At the rev-vdW-DF2 level, Br in place of one Ni atom 3.3 Å below the Ni/Si-terminated NiSi(010) surface (axes b < a < c) (remark: this method missed its lab check on pure metals; metastable, as a structure with a displaced host atom lies lower; reference state: metastable, as a structure with a displaced host atom lies lower) shows a ΔE_seg (this site minus the equivalent site at 5.0 Å depth) of -0.31 eV. According to HSE06 on r2SCAN geometries (VASP), interstitial silver at a coherent (111) twin boundary in cubic Ge (#227) (charge state +1) (remark: not checked against measurements) has a ΔE_seg, most favourable site in the fault, negative values favouring segregation of -0.226 eV. According to DFT-r2SCAN, Be_Hf at the (0001) I2 stacking fault in hexagonal Hf (#194) (remark: not checked against measurements) has an E_seg at the site nearest the fault plane, negative for binding of -0.105 eV and a minimum segregation energy among sites near the fault, negative if attractive of -0.147 eV. According to r2SCAN (VASP), arsenic at a substitutional silicon site at the extrinsic stacking fault on the (111) plane in cubic Si (#227) (charge state 0, with its electron or hole retained, as under heavy doping) (remark: not checked against measurements) has an E_seg at the site nearest the fault plane, negative for binding of 0.007 eV and a minimum segregation energy among sites near the fault, negative if attractive of -0.011 eV. According to PBEsol on rescaled r2SCAN geometries (VASP), P_Al at the ISF on the (111) plane in cubic Al (#225) (remark: not checked against measurements) has an E_seg at the site nearest the fault plane, negative for binding of -0.086 eV. At the PBEsol on rescaled r2SCAN geometries (VASP) level, C on In's site at the intrinsic stacking fault on (111) in InSb (F-43m) (charge +1) (remark: not checked against measurements; the reference site may not be converged; uncertain by about 0.005 eV from the potential step across the fault) shows a dopant segregation energy at the site closest to the fault plane, taken from the side of the polar fault with the lower dopant energy, negative values meaning segregation is favored of -0.010 eV and a dopant segregation energy at the most favorable site near the fault, taken from the side of the polar fault with the lower dopant energy, negative values meaning segregation is favored of -0.011 eV. According to DFT-r2SCAN, hafnium on a nickel site at an antiphase domain boundary lying on (110) in cubic NiAl (#221) (fault vector 1/2[11̄1], slid laterally off the ideal configuration) (remark: not checked against measurements) has an E_seg at the site nearest the fault plane, negative for binding of -0.835 eV. According to r2SCAN (VASP), Zr on Al's site at the intrinsic stacking fault on (111) in AlSb (F-43m) (charge +1) (remark: not checked against measurements; uncertain by about 0.005 eV from the potential step across the fault) has a dopant segregation energy at the site closest to the fault plane, taken from the side of the polar fault with the lower dopant energy, negative values meaning segregation is favored of -0.100 eV. At the RPBE on r2SCAN geometries level, Se_Zr at the (0001) I2 stacking fault in hexagonal Zr (#194) (remark: not checked against measurements) shows an E_seg at the site nearest the fault plane, negative for binding of -0.474 eV. At the HSE06 on r2SCAN geometries (VASP) level, As_C at the ISF on the (111) plane in cubic C (#227) (charge state +1) (remark: not checked against measurements) shows an E_seg at the site nearest the fault plane, negative for binding of -0.428 eV. According to PBEsol on r2SCAN geometries, Nb on Ru's site at the I1 stacking fault on (0001) in Ru (P63/mmc) (remark: not checked against measurements) has an E_seg at the site nearest the fault plane, negative for binding of -0.169 eV. According to BEEF-vdW on rescaled rev-vdW-DF2 geometries, Cl_Ti in C49-TiSi₂(021) (Si termination, site depth 4.2 Å) (axes a < c < b, Cl relaxes off the site) (remark: the same calculation in rev-vdW-DF2 missed its lab check on pure metals; the real surface would probably be partly covered by its own adatoms; reference state: a host atom moved far off its site) has a ΔE_seg (this site minus the equivalent site at 4.5 Å depth) of 0.80 eV. According to DFT-r2SCAN, Si substituting for Mo at the unstable stacking fault for 1/2[111̄] slip on (112) in cubic Mo (#229) (remark: not checked against measurements) has an E_seg at the site nearest the fault plane, negative for binding of -0.775 eV. At the DFT-r2SCAN level, an interstitial helium atom at a (110)-oriented antiphase boundary in cubic InP (#216) (with an in-plane translation away from the ideal structure, q = 0) (remark: not checked against measurements) shows a ΔE_seg, most favourable site in the fault, negative values favouring segregation of 0.009 eV and a minimum segregation energy among sites near the fault, negative if attractive of -0.043 eV. At the PBEsol on r2SCAN geometries level, Cl on Te's site at the coherent twin boundary on (111) in CdTe (F-43m) (a rotation twin, charge +1) (remark: not checked against measurements) shows a dopant segregation energy at the site closest to the fault plane, taken from the side of the polar fault with the lower dopant energy, negative values meaning segregation is favored of -0.015 eV. At the DFT-r2SCAN level, substitutional F on the Si site at a stacking fault on the (110) plane in tetragonal MoSi₂ (#139) (displacement vector 1/4[11̄1]) (remark: not checked against measurements; a lower structure may be missing) shows an E_seg at the site nearest the fault plane, negative for binding of 0.065 eV and a minimum segregation energy among sites near the fault, negative if attractive of -0.027 eV.